We ran rev-vdW-DF2//r2SCAN+rVV10 on the etch step (*O)3Si(CH3) + H2O(g) → (*O)2Si(CH3)(OH) + *OH (H2O breaking the Si-O back bond) on a-SiO$_2$ with a surface Si-CH$_3$ concentration of 4.1 × 10¹⁴ cm⁻² (Si site with initial Si-O bond lengths of 1.62, 1.64 and 1.67 Å and Si-C of 1.85 Å, cleavage of the 1.62 Å bond, 1.45 nm² surface cell) (remark: not checked against measurements; one patch of a glass that a learned potential made; one site of one small amorphous model) and found that its reactant adsorption energy (negative if bound) is -0.33 eV and its reaction energy E$_{rxn}$ of product formation at the best site located, referenced to infinitely separated reactants is -1.58 eV.
We ran HSE06-D3(BJ)//r2SCAN+rVV10 with a ωB97M-V cluster correction on the reaction N-H* + WCl5 → N-WCl4* + HCl (first ligand exchange) on β-Si3N4(0001) with 6.0 NH2 and 6.0 NH per nm² (1.50 nm² cell) (remark: not checked against measurements) and found that its adsorption energy before reaction (negative if bound) is -1.71 eV and its E(adsorbed products) − E(separated reactants), before desorption is -1.23 eV.
We ran ωB97M-V//r2SCAN+rVV10 on the reaction Si-H* + Hf(NEtMe)4 → Si-Hf(NEtMe)3* + HNEtMe (ligand exchange on a hydrogen-ended surface) on dimerized Si$_{0.5}$Ge$_{0.5}$(100)-2×1 with one H adsorbed at each end of every dimer (A = 1.22 nm² per surface cell) (remark: not checked against measurements; one random arrangement of the alloy) and found that its adsorption energy before reaction (negative if bound) is -1.01 eV, its reaction energy with both reactants and products at infinite separation is -0.22 eV, its ΔE$_{rxn}$ from the separated reactants to the separated products, at the most favourable site found is -0.35 eV, its E(adsorbed products) − E(separated reactants), before desorption is -0.78 eV and its desorption energy of the volatile product is 0.56 eV.
We ran RPBE//r2SCAN+rVV10 on the reaction MoO2Cl2 → MoO2Cl* + Cl* (dissociative adsorption) on bare Ge(100) surface with buckled (asymmetric) dimers ordered p(2×2) (A = 1.28 nm² per surface cell) (remark: not checked against measurements) and found that its adsorption energy before reaction (negative if bound) is -0.31 eV, its E$_{rxn}$ (product vs. separated reactants) is -0.71 eV and its E$_{rxn}$ at the most stable site found (product vs. separated reactants) is -0.71 eV.
When the etch step (*Si)2(*SiCl)SiCl + HCl(g) → (*Si)(*SiCl)SiCl2 + *SiH (HCl breaking the Si-Si back bond) on Si(100) 2×1 with both atoms of every dimer bearing one Cl (surface area of 1.18 nm² per cell) is calculated with rev-vdW-DF2//r2SCAN+rVV10 (remark: not checked against measurements), the adsorption energy before reaction (negative if bound) is -0.14 eV and the product energy with respect to the separated reactants is 0.17 eV.
When the reaction NH2(g) + H* → NH3(g) (abstraction by a radical) at a surface Si atom on H-covered 4H-SiC(11-20) (1.07 nm² cell) is calculated with r2SCAN+rVV10 (remark: not checked against measurements), the adsorption energy before reaction (negative if bound) is -0.21 eV, the reaction energy with both reactants and products at infinite separation is -0.91 eV, the E(adsorbed products) − E(separated reactants), before desorption is -1.12 eV and the desorption energy of the volatile product is 0.21 eV.
When the reaction Mg(C5H5)2(g) + H* → MgC5H5* + C5H6(g) (exchange with a surface group; the molecule's C atom bonds to the surface group's H atom, and the rest of the molecule stays on the surface) at a surface N atom on H-covered (000$\bar{1}$) surface of GaN (three-quarters of the surface atoms H-terminated, A = 1.05 nm² per cell) is calculated with ωB97M-V//r2SCAN+rVV10 (remark: not checked against measurements), the adsorption energy before reaction (negative if bound) is -0.97 eV, the reaction energy with both reactants and products at infinite separation is -0.03 eV and the E(adsorbed products) − E(separated reactants), before desorption is 0.21 eV.
We ran HSE06-D3(BJ)//r2SCAN+rVV10 on the reaction NH3(g) + H* → NH2* + H2(g) (exchange with a surface group; the molecule's H atom bonds to the surface group's H atom, and the rest of the molecule stays on the surface) at a surface Al atom on H-covered (0001) surface of AlN (three-quarters of the surface atoms H-terminated, A = 1.00 nm² per cell) (remark: not checked against measurements) and found that its adsorption energy before reaction (negative if bound) is -2.74 eV, its reaction energy with both reactants and products at infinite separation is -1.47 eV, its E(adsorbed products) − E(separated reactants), before desorption is -1.89 eV and its desorption energy of the volatile product is 0.42 eV.